A neutral S vacancy (site 3 of 3) in Cd8S3Se5 (space group P3m1) (48-atom cell, from the pure elements) was studied in LDA (remark: doubtful: it includes the strain energy of another functional's geometry), where its formation energy equals 3.29 eV. A neutral vacancy on the Se sublattice (site 3 of 6) in a sheet of ordered InSe$_{0.75}$S$_{0.25}$ (32-atom cell, from the pure elements) was studied in HSE06 (remark: doubtful: it includes the strain energy of another functional's geometry), where its formation energy equals 2.50 eV. Within PBEsol, a neutral vacancy on the Ag sublattice in SnAgScS$_{4}$ (space group #74) (28-atom cell, from the pure elements) is found to have a formation energy of 1.25 eV. Within rev-vdW-DF2, a neutral vacancy on the Si sublattice (site 1 of 2) in WNb$_{3}$Si$_{2}$C$_{6}$ (space group #156) (36-atom cell, from the pure elements) (remark: doubtful: it includes the strain energy of another functional's geometry) is found to have a formation energy of 4.06 eV. A neutral O interstitial in Ca2Pt7GaP3 (space group I-4m2) (26-atom cell, from the pure elements) was studied in r2SCAN, where its formation energy equals -1.85 eV. A neutral Sr antisite on the Ca site in NbCaSr$_{2}$O$_{6}$ (space group #14) (40-atom cell, from the pure elements) was studied in PBEsol, where its formation energy equals 0.73 eV. Within r2SCAN, a neutral vacancy on the In sublattice (site 2 of 2) in HfIn$_{2}$MnO$_{6}$ (space group #146) (40-atom cell, from the pure elements) (remark: doubtful) is found to have a formation energy of 3.48 eV. Within BEEF-vdW, a neutral vacancy on the Ti sublattice in Nb$_{3}$TaTi (space group #2) (30-atom cell, from the pure elements) (remark: doubtful: it includes the strain energy of another functional's geometry) is found to have a formation energy of 2.84 eV. A neutral vacancy on the Si sublattice (next to 2 Hf, 4 Pt and 2 Si) in Pt$_{4}$MoHfSi$_{6}$ (space group #6) (24-atom cell, from the pure elements) was studied in PBEsol, where its formation energy equals 2.46 eV. A neutral Y-on-Ga antisite (5-fold site) in YGa6 (space group P4/nbm) (28-atom cell, Ga-rich) was studied in PBEsol (remark: doubtful), where its formation energy equals 3.74 eV. Within r2SCAN, a neutral vacancy on the Bi sublattice in BiBa$_{4}$Se$_{2}$ (space group #141) (28-atom cell, from the pure elements) is found to have a formation energy of 3.86 eV. Within HSE06, a neutral Sc-on-Zn antisite (site 4 of 4) in Mg3ScZn8 (space group P3m1) (36-atom cell, from the pure elements) (remark: doubtful: it includes the strain energy of another functional's geometry) is found to have a formation energy of 0.77 eV.